First-principles data

PBEsol ΔSCF on r2SCAN+rVV10 geometries predicts that a Cl atom (bonded to Hf of the surface) of intact adsorbed SiMe2Cl2 on hydroxylated monoclinic HfO2(-111), with 2.3 terminal OH and 2.3 bridging OH per nm² (coverage 0.76 per nm²) (remark: its lab check passed, but had no case like this; partly dissociated, with a bond stretched by over 18%; at best metastable, as a reacted form is lower) has a BE(Cl 2p3/2) relative to E_vac of the surface prior to adsorption (single-line experimental calibration) of 203.21 eV.
r2SCAN predicts that an O atom (bonded to 2 In and 1 Ga; 2.95 Å from the defect) at an O vacancy holding one H (charge +1; as H on metal; the missing O was bonded to 3 Ga; nearest metals Ga at 1.7 Å, Ga at 2.0 Å, Ga at 2.3 Å, Ga at 3.3 Å and In at 3.5 Å) in a-InGaO (In:Ga = 1:1) (remark: not checked against measurements; a learned potential made the glass; without the cell's charged background, about 0.2 eV higher per unit of positive charge; with the core hole its sign may differ) has an initial-state contribution to the O 1s binding energy shift from the average over O atoms in the defect-free film of -0.06 eV and an O 1s binding energy shift in the initial-state approximation, relative to the same atom without the defect of 0.01 eV.
LAK on r2SCAN+rVV10 geometries predicts that 2H-MoS2 (space group P63/mmc) with Sb replacing 1% of the S atoms (3.7×10²⁰ cm⁻³) (periodically doped bulk layered solid, neutral dopants, cell held at the pristine r2SCAN+rVV10 size and shape, no spin-orbit interaction) (remark: not checked against measurements) has a shift of the valence band maximum on doping, referenced to the host atomic cores of 0.047 eV, a spectral weight retained by the valence band edge of 97 %, an atom-projected weight of Sb at the valence band edge EV of 1.8 %, a change in CBM energy due to doping, with the host atom cores as reference of 0.004 eV, a Bloch character retained by the conduction band edge of 98 % and a fraction of the conduction band edge state on antimony of 0.3 %.
r2SCAN gives cleavage on the (100) plane of TiAl [P4/mmm] (L10 structure, cut between atomic planes 1.99 Å apart, with Ti and Al outermost on both sides) (remark: r2SCAN probably overstates the clean faces' magnetism) a maximum atomic moment m_max at a rigid cleavage opening of 1.9 Å of 0.73 Bohr magnetons, a maximum atomic moment m_max at a rigid cleavage opening of 2.6 Å of 0.75 Bohr magnetons, a maximum atomic moment m_max at a rigid cleavage opening of 3.6 Å of 0.75 Bohr magnetons and a maximum local magnetic moment at large rigid separation of 0.75 Bohr magnetons.
r2SCAN predicts that tetragonal (P42/nmc) Hf0.5Zr0.5O2 with Al on 6.25% of the cation sites and F on 3.12% of the anion sites (stress-free, one quasi-random Hf15Zr15Al2O62F2 cell) (remark: the same calculation in r2SCAN+rVV10 missed its lab check; the tetragonal cell has distorted in this method) has a relative energy with respect to the ferroelectric Pca2_1 phase of 20.2 meV per formula unit.
HSE06 on r2SCAN+rVV10 geometries gives 2H-WSe2 (P63/mmc) with 6.25% of the Se atoms replaced by Br (2.0×10²¹ cm⁻³) (periodically doped bulk layered solid, neutral dopants, cell held at the pristine r2SCAN+rVV10 size and shape, no spin-orbit interaction) (remark: this method missed its lab check; the sampled k-points may miss some valleys) a m*_opt (undoped host + jellium, same electron concentration) of 0.568 mₑ and an unscreened plasma energy ħω_p of the undoped host at the same electron density in jellium of 2.21 eV.
PBEsol at r2SCAN's lattice predicts that B at the C position (B_C) in 4H-SiC (4H, q = +1, point group C3v) (remark: may depend on the cell's size and k-points) has a ⟨d(B–Si)⟩ over 4 Si neighbors of the defect B of 1.957 angstrom.
r2SCAN+rVV10//rev-vdW-DF2 gives AlH(CH3) adsorbed on Al/Ni-terminated NiAl(110) precovered with 3.2 CH2CHCH2 per nm² (0.94 nm² cell) (remark: the same calculation in rev-vdW-DF2 missed its lab check on clean surfaces) an energy of formation from Al(s) and CH4(g) of -0.76 eV and a ΔE_ads relative to the clean surface (positive = weaker adsorption) of -0.09 eV.
r2SCAN gives an H atom (neighbours Ga at 1.62 Å (which has 4 O), Zn at 1.93 Å (4 O); nearest O at 2.43 and 2.44 Å) at an O vacancy holding two H (charge 0; as two H on metals; the missing O was bonded to 2 Ga and 2 Zn; nearest metals Ga at 2.2 Å, Ga at 2.4 Å, Zn at 2.5 Å, Zn at 2.6 Å and Ga at 3.6 Å) in a-GaZnO (Ga:Zn = 2:1) (remark: such values missed their lab check, which had only other elements; a learned potential made the glass) a nuclear quadrupole coupling constant C_Q of ²H of 0.067 MHz and an asymmetry ηQ of the quadrupole coupling tensor of 0.23.
ωB97M-V/SMD//B3LYP-D4 gives the second saddle point along the reaction path for Ge–Si bond rupture by HF in water-solvated Ge(SiH3)(OH)2-SiH3 (cluster model for SiGe) (4 further explicit waters, etchant at 1 mol/L, direct path with no adduct; at this point: 2 H transfers) an intrinsic atomic orbital (IAO) charge on the Ge center of 1.38 e and an IAO charge q(Si) of the leaving atom of -0.05 e.
HSE06 ΔSCF on HSE06+D3(BJ) geometries gives a Si atom (bonded to 3 O at 1.65 to 1.66 Å and 1 Si at 2.42 Å; 1.4 Å from the defect's centre; 3.3 Å into the amorphous SiO2 from the interface) at an O vacancy (charge 0; 2.7 Å into the amorphous SiO2 from the interface) in a stack of amorphous SiO2/monolayer MoS2 stack (remark: atoms' shifts narrowly missed their lab check; one small model of the interface; the frozen core made Si's shifts 12% too large in test molecules) a Si 2p core-level shift with respect to the mean binding energy in the interior of a-SiO2 without the defect of -0.71 eV.
DD-r2SCAN gives the complex formed by C at the Si position and S at the O position (C_Si–S_O) in alpha-quartz SiO2 [P3221] (lowest-energy structure taken separately for each charge) (remark: its two charges lie on unlike sites or axes; not checked against measurements) a (0/+) thermodynamic transition level above the valence band edge of 3.81 eV, a pressure coefficient of the (+1/0) charge transition level with respect to the valence band edge of -44 meV/GPa and a pressure coefficient of the (+1/0) transition level relative to the conduction band, as depth below the CBM of 173 meV/GPa.
r2SCAN on r2SCAN+rVV10 geometries gives a surface F atom (bonded to Si, and to Zr of the adsorbate; level with the adsorbate-free surface's top heavy atom; one of 2 alike) beside intact adsorbed ZrCl4 on F-terminated Si(100)-(2×1) (one F per dimer atom) (at a coverage of 0.85/nm²) (remark: at best metastable, as a reacted form is lower) an initial-state Bader charge of F (no core hole) of -0.88 e and a Bader charge on F in the core-hole state, including the charge of the hole of -0.09 e.
HSE06 gives the complex formed by Ga at the Al position and Zr at the Al position (Ga_Al–Zr_Al) in alpha-Al2O3 [R-3c] (lowest-energy structure taken separately for each charge) (remark: not checked against measurements) a relaxation volume in charge state -1 with the Fermi level at the valence band maximum of 21.9 Å³, a relaxation volume in charge state -1 with the Fermi level at the conduction band minimum of 13.7 Å³, a linear strain dependence of the formation energy under in-plane biaxial tension on (001), defect charge -1, Fermi level pinned at the valence band edge of -729 meV/% and a dE^f/dε under [100] uniaxial tension, charge state -1, EF = EV of -255 meV/%.
r2SCAN + Landauer transport predicts that Ru at the Σ3 (112)[1-10] symmetric tilt grain boundary in fcc Rh (substituting for Rh, 5.65 solute atoms per nm²) (remark: this method missed its lab check on pure metals' clean boundaries; the solute hardly binds there; the solute's site lies off the boundary plane; may not be converged) has an excess specific resistance relative to the clean boundary of 0.062 fΩ m², a specific resistance of 0.430 fΩ m², a mean electron reflection probability of 49.9 % and an area-normalized Landauer conductance of 1.160 ×10¹⁵ S/m².
r2SCAN gives Te at the O position (Te_O) in cubic In2O3 (spin magnetic moments of 0 and 1 μB in charge states +2 and +1, respectively) (remark: one charge is never the lowest (negative U)) a total mass-weighted distortion ΔQ (+2/+1) of 3.97 amu^½ Å and a maximum ionic displacement between the +2 and +1 charge states of 0.19 angstrom.